According to optB88-vdW//rev-vdW-DF2, the reaction Ir(hfac)(CO)2* → Ir(CF3C(O)CC(CF3)O)(CO)2* + H* on Ir(100) (hfac: hexafluoroacetylacetonate) (remark: this method puts whole depositions too far uphill) has a ΔE_rxn (species adsorbed separately) of -0.33 eV.
According to rev-vdW-DF2, the reaction Rh(EtCp)(chd)* + O* → Rh(cyclo[C(CHCH3)CHCHCHCH])(chd)* + OH* on Rh(100) (chd: 1,3-cyclohexadiene) (remark: this method puts whole depositions too far uphill; a bond is so stretched that an adsorbate may be little more than its pieces; an adsorbate's ring lies on the surface, and has nearly left its metal) has a ΔE_rxn (species adsorbed separately) of -3.20 eV.